Simulation summary

TiSi2 (space group #70), randomly distributed O interstitials, 11.9 defects per 100 lattice sites, static lattice, directionally averaged by PBEsol + Kubo-Greenwood (remark: not checked against measurements; the interstitials may not be on their most stable site; another site could change it twofold or more; not fully relaxed) → ρ_res 215 micro-ohm cm, residual resistivity per unit defect concentration 18 μΩ cm per % of sites
Ta (space group #229), randomly distributed O interstitials, 3.0 defects per 100 lattice sites, static lattice, directionally averaged by LDA + Kubo-Greenwood on PBEsol geometries (remark: not checked against measurements) → ρ_res 13.8 micro-ohm cm, residual resistivity per unit defect concentration 4.6 μΩ cm per % of sites
WC (space group #187), randomly distributed substitutional Cl on C sites, 6% of C sites, equivalent to 2.9 per 100 total lattice sites, no thermal vibrations, isotropic average by PBEsol + Kubo-Greenwood (remark: not checked against measurements; over 15% unsure, as the sampled cells differ; the extrapolation to zero broadening is over 20% unsure; the cells have too few levels near the Fermi level for a sure extrapolation) → ρ_res 60.3 micro-ohm cm, residual resistivity per unit defect concentration 21 μΩ cm per % of sites
NiSi (space group #62), randomly distributed substitutional C on Si sites, 6% of Si sites, equivalent to 3.1 per 100 total lattice sites, no thermal vibrations, isotropic average by LDA + Kubo-Greenwood on PBEsol geometries (remark: not checked against measurements) → ρ_res 24.9 micro-ohm cm, residual resistivity per unit defect concentration 8.0 μΩ cm per % of sites
RuAl (space group #221), randomly distributed H interstitials, 2.8 defects per 100 lattice sites, static lattice, directionally averaged by LDA + Kubo-Greenwood on PBEsol geometries (remark: not checked against measurements; the extrapolation to zero broadening is over 20% unsure) → ρ_res 2.2 micro-ohm cm, residual resistivity per unit defect concentration 0.78 μΩ cm per % of sites
TiC (space group #225), randomly distributed substitutional N on C sites, 12% of C sites, equivalent to 5.8 per 100 total lattice sites, no thermal vibrations, isotropic average by r2SCAN + Kubo-Greenwood on PBEsol geometries (remark: not checked against measurements; over 15% unsure, as the sampled cells differ; the extrapolation to zero broadening is over 20% unsure; unreliable and perhaps mostly an artifact, as the method gives even the perfect crystal a sizable resistivity) → ρ_res 13.2 micro-ohm cm, residual resistivity per unit defect concentration 2.3 μΩ cm per % of sites
Ru2Al3 (space group I4/mmm), antisite disorder, long-range order parameter 0.50, where 1 is ordered and 0 random, atoms at rest, averaged over directions by PBEsol + Kubo-Greenwood (remark: not checked against measurements; run without spin, though such a defect may be magnetic; a cell changed shape, which a film might not allow) → ρ_res 238 micro-ohm cm
Al3Ti (space group #139), randomly distributed O interstitials, D0₂₂ structure, 3.1 defects per 100 lattice sites, static lattice, directionally averaged by LDA + Kubo-Greenwood on PBEsol geometries (remark: not checked against measurements) → ρ_res 58.5 micro-ohm cm, residual resistivity per unit defect concentration 19 μΩ cm per % of sites
Ta2N (space group #164), randomly distributed substitutional H on N sites, 36% of N sites, equivalent to 12.1 per 100 total lattice sites, no thermal vibrations, isotropic average by LDA + Kubo-Greenwood on PBEsol geometries (remark: not checked against measurements; a cell changed shape, which a film might not allow) → ρ_res 123 micro-ohm cm, residual resistivity per unit defect concentration 10 μΩ cm per % of sites
RhAl (space group #221), randomly distributed substitutional Rh on Al sites, 6% of Al sites, equivalent to 2.8 per 100 total lattice sites, no thermal vibrations, isotropic average by r2SCAN + Kubo-Greenwood on PBEsol geometries (remark: not checked against measurements; the extrapolation to zero broadening is over 20% unsure) → ρ_res 122 micro-ohm cm, residual resistivity per unit defect concentration 43 μΩ cm per % of sites
CoSi2 (space group #225), randomly distributed substitutional C on Si sites, 4% of Si sites, equivalent to 2.9 per 100 total lattice sites, no thermal vibrations, isotropic average by LDA + Kubo-Greenwood on PBEsol geometries (remark: not checked against measurements; many defects may have changed form on relaxing) → ρ_res 76.8 micro-ohm cm, residual resistivity per unit defect concentration 26 μΩ cm per % of sites
W (space group #229), randomly distributed substitutional Si on W sites, 12.0 defects per 100 lattice sites, static lattice, directionally averaged by r2SCAN + Kubo-Greenwood on PBEsol geometries (remark: not checked against measurements; spin-orbit coupling, which is left out, would probably raise it) → ρ_res 122 micro-ohm cm, residual resistivity per unit defect concentration 10 μΩ cm per % of sites
TiN (space group #225), randomly distributed substitutional Si on Ti sites, 12% of Ti sites, equivalent to 5.8 per 100 total lattice sites, no thermal vibrations, isotropic average by LDA + Kubo-Greenwood on PBEsol geometries (remark: not checked against measurements) → ρ_res 56.1 micro-ohm cm, residual resistivity per unit defect concentration 9.7 μΩ cm per % of sites
Mo3Si (space group #223), random vacancies on the Mo sublattice, 16% of Mo sites, equivalent to 12.0 per 100 total lattice sites, no thermal vibrations, isotropic average by r2SCAN + Kubo-Greenwood on PBEsol geometries (remark: not checked against measurements) → ρ_res 135 micro-ohm cm, residual resistivity per unit defect concentration 11 μΩ cm per % of sites
IrAl (space group Pm-3m), antisite disorder, long-range order parameter 0.75, where 1 is ordered and 0 random, atoms at rest, averaged over directions by r2SCAN + Kubo-Greenwood on PBEsol geometries (remark: not checked against measurements; spin-orbit coupling, which is left out, would probably raise it; a cell changed shape, which a film might not allow) → ρ_res 230 micro-ohm cm
HfN (space group #225), randomly distributed substitutional Ti on Hf sites, 6% of Hf sites, equivalent to 2.9 per 100 total lattice sites, no thermal vibrations, isotropic average by r2SCAN + Kubo-Greenwood on PBEsol geometries (remark: not checked against measurements; the extrapolation to zero broadening is over 20% unsure) → ρ_res 3.1 micro-ohm cm, residual resistivity per unit defect concentration 1.1 μΩ cm per % of sites